Formula, Symmetry, Theory, Result
Na2PaSe3, C2/m, HSE06, theoretical energy band gap 2.3 eV
Na2FeTeO6, R3, r2SCAN+U, average on-site plus induced spin moment μs per Fe 4 μ_B
C13H8N4O, P-1, HSE06, theoretical energy band gap 4.2 eV
Ti3Cu4Si6, I4/mmm, r²SCAN, atomic volume 13 A^3/atom
CaAg(CO3)2, C2/c, r²SCAN, density of states effective mass for electrons 9.2 m_e; effective DOS Nc (T = 300 K) 7e+20 cm⁻³; energy of the next same-spin conduction band above the lowest conduction band 0.00 eV; effective mass of holes 2.3 m_e; mdh* 2.2 m_e; 300 K effective density of valence-band states NV 8.4e+19 cm⁻³
Pa2Os3Si, R-3m, r²SCAN, DOS(EF) (with SOC) 0.97 per eV per atom
La4PdIn, F-43m, r²SCAN, In 5s PDOS per atom integrated over occupied states 1.1; barycentre of the filled part of the In 5s band referenced to the Fermi energy -5.39 eV; In 5p PDOS per atom integrated over occupied states 2.1; barycentre of the filled part of the In 5p band referenced to the Fermi energy -1.75 eV
PbCd3Cl8, R-3m, r²SCAN, r²SCAN bandgap excluding SOC 3.40 eV
SrCd3Cl8, R-3m, r2SCAN+rVV10, EFG Vzz (Sr) 3.59 ×10²¹ V/m²; EFG asymmetry parameter η at the Sr site 0.00; absolute value of eQV_zz/h at the strontium nucleus 26.4 MHz; highest Sr NQR frequency 4.41 MHz; EFG Vzz (Cd) 3.99 ×10²¹ V/m²; EFG asymmetry parameter η at the Cd site 0.45
rhombohedral pyrochlore La3Zn2Sb3O14, -, r²SCAN, Bader volume averaged over La sites 17.8 Å³; Bader volume averaged over Zn sites 10.1 Å³; Bader volume averaged over Sb sites 9.0 Å³; Bader volume averaged over O sites 13.4 Å³
NaLaNb4O12, I4/mmm, r²SCAN, absolute value of eQV_zz/h at the lanthanum nucleus 7.82 MHz; highest La NQR frequency 1.68 MHz; EFG Vzz (Nb) 2.63 ×10²¹ V/m²; EFG asymmetry parameter η at the Nb site 0.14; absolute value of eQV_zz/h at the niobium nucleus 20.4 MHz; highest Nb NQR frequency 3.39 MHz
Sn2Ge2O7, P-1, r²SCAN, density of states effective mass for electrons 1.8 m_e; effective DOS Nc (T = 300 K) 6.1e+19 cm⁻³; CB1–CB2 separation 0.25 eV; effective mass of holes 12 m_e; mdh* 11 m_e; 300 K effective density of valence-band states NV 9.8e+20 cm⁻³
NaLiTlCl3, P2_1/m, r2SCAN with spin–orbit coupling, electronic band gap at the r2SCAN+SOC level 4.23 eV
Rb2ReO2F4, Cmc2_1, r²SCAN, Re-projected spin moment magnitude from a calculation with spin-orbit coupling 0.33 μ_B
ZnS2O7 (zinc disulfate), P-1, r²SCAN, hole band mass in a direction inclined at 20° to [100] 3.0 m_e; hole effective mass at 12° from [11−1] 6.0 m_e; hole effective mass at 19° from [111] 16 m_e
Zr8Co2C, C2/m, r²SCAN, Drude plasma energy ħΩ_p 2.70 eV; Fermi-surface rms average of vF 2.41 ×10⁵ m/s; resistivity–mean free path product (ρλ) 17.6 ×10⁻¹⁶ Ω m²; smallest principal plasma frequency 1.74 eV; maximum plasma frequency 3.72 eV; best-axis ρλ 10.2 ×10⁻¹⁶ Ω m²
La2Pd6As3, P-62m, r²SCAN, incompressibility 117 GPa
YRuPtGe2, I-4m2, r²SCAN, real part of the dielectric constant at a wavelength of 633 nm -0.53; imaginary relative permittivity (2nk) at 633 nm 21
CuTiS3, Pnma, r²SCAN, density of states at the Fermi energy 0.54 per eV per atom
Er2(SeO3)3, P-1, r²SCAN, ΔE(VB1–VB2) 0.04 eV
LiTaO3 (lithium tantalate), C2/m, r²SCAN, "hole effective mass at 3° from [10−1] 5.2 m_e; m*h,b 9.4 m_e; hole effective mass at 20° from [101] 28 m_e"
ordered Sn0.8Ge0.2Se, I4, r2SCAN+rVV10, Sn 5s PDOS per atom integrated over occupied states 1.9; occupied Sn 5s band centre relative to the VBM -6.19 eV; Sn 5p PDOS per atom integrated over occupied states 1.8; Ge 4s PDOS per atom integrated over occupied states 1.9; occupied Ge 4s band centre relative to the VBM -7.43 eV; Ge 4p PDOS per atom integrated over occupied states 1.9
Li3NpPu2Te6, C2/m, r2SCAN+rVV10, CBM effective mass 11.00 m_e
Ba3PtIn3, C2/m, r²SCAN, mean Bader charge on barium atoms 1.15 e; mean Bader charge on platinum atoms -1.45 e; mean Bader charge on indium atoms -0.67 e
Cu4SiP8, I4_1/a, r²SCAN, Bader volume averaged over Cu sites 13.5 Å³; Bader volume averaged over Si sites 8.3 Å³; Bader volume averaged over P sites 18.7 Å³
Cs2BaTa6O3Br15, P-31c, r2SCAN+rVV10, atomic volume 27 A^3/atom
AgAsSeS, Pm, r²SCAN, modulus of rigidity (G) 14.5 GPa; elastic modulus 38.8 GPa; Poisson's ratio σ 0.34; ρ 5.48 g/cm3; bulk modulus (K) 37.6 GPa; universal anisotropy index A^U 1.0
CaFeHf2N4, Cmcm, HSE06, theoretical energy band gap 0.0 eV
ZrTa3C4, I4/mmm, r²SCAN, product of resistivity and electron mean free path along the least favourable axis 10.7 ×10⁻¹⁶ Ω m²
RbPb2CeCl8, P2/m, r2SCAN+U, EFG Vzz (Rb) 1.98 ×10²¹ V/m²; EFG asymmetry parameter η at the Rb site 0.25; absolute value of eQV_zz/h at the rubidium nucleus 6.40 MHz; highest Rb NQR frequency 3.23 MHz; EFG Vzz (Pb) -9.89 ×10²¹ V/m²; EFG asymmetry parameter η at the Pb site 0.92
Ba2PdZn4Ga3, P-4m2, r²SCAN, Ba 5d projected DOS at the Fermi level (states/eV per Ba atom) 0.60; Pd 4d projected DOS at the Fermi level (states/eV per Pd atom) 0.23; Zn 3d projected DOS at the Fermi level (states/eV per Zn atom) 0.013; Ga 4s projected DOS at the Fermi level (states/eV per Ga atom) 0.034; Ga 4p projected DOS at the Fermi level (states/eV per Ga atom) 0.73
MgTaPt2, Pmm2, r²SCAN, real part of the dielectric constant at a wavelength of 633 nm -4.5; imaginary relative permittivity (2nk) at 633 nm 19